First-principles data

crystal; symmetry; method; remark; enthalpy of formation [eV per atom]
MgScAu2; P4/mmm; SOGGA; -; -0.70
MgZnTe2; P-31m; WC; doubtful: it includes the strain energy of another functional's geometry; -0.46